First-principles data

Crystal, Space group, Case, Functional, Remark, Result
amorphous-phase InGaZnO4, -, "Zn atom (bonded to 5 O; 2.78 Å from the defect) at interstitial H (charge -1; as a hydroxyl; nearest metals Ga at 2.3 Å, Ga at 2.5 Å, Zn at 2.8 Å, In at 2.9 Å and In at 3.0 Å)", LAK on r2SCAN geometries, "such values missed their lab check; a learned potential made the glass; it may ionize in a larger cell; metals trap two of the electrons, and in HSE06 such forms are almost never as stable as charge +1; includes a lasting rearrangement of the glass", C_Q (e²qQ/h) of ⁶⁷Zn -28.5 MHz
α-quartz SiO2, P3221, "substitutional Os impurity at the Si site (Os_{Si}), M_tot = 2 μ_B at q = 0, M_tot = 3 μ_B at q = -1, metastable state at q = 0", r2SCAN, such values missed their lab check, free-to-bound emission linewidth at 0 K (electron capture in charge state 0) 0.62 eV; PL band width W(0 K) for hole capture by the -1 state 0.59 eV
m-HfO2, -, "defect pair of an interstitial H atom and an interstitial H atom (H_{i}–H_{i}), lowest-energy configuration for each charge state", r2SCAN, not checked against measurements, "defect relaxation volume for q = 0 3.7 Å³; dE_f/dε for biaxial strain in the (001) plane, tension positive, q = 0 -64 meV/%; ∂E_form/∂ε for [100] uniaxial loading with free lateral relaxation, tensile strain positive, charge 0 -8 meV/%"